Calculated properties

HCl adsorbed on Al-terminated RuAl(100) precovered with 20.5 O per nm², in-plane cell area 1.07 nm²; r2SCAN+rVV10//rev-vdW-DF2 (remark: the same calculation in rev-vdW-DF2 missed its lab check on clean surfaces; the surface itself rearranges; the layer has a lower arrangement that the search missed; may include a further rebuilding of the surface); energy of adsorption (negative = exothermic): -0.47 eV; change in E_ads with respect to the pristine surface (positive = less strongly bound): -0.17 eV
SiH3(NMe2) adsorbed on fluorinated bixbyite In2O3(111), with 3.4 bridging F per nm², molecular adsorption, coverage 0.56 nm⁻²; RPBE-D3//r2SCAN+rVV10 (remark: not checked against measurements; at best metastable, as a reacted form is lower in r2SCAN+rVV10; a bond of the surface opens); adsorption energy, defined as E(adsorbate/surface) − E(surface) − E(free adsorbate): -0.88 eV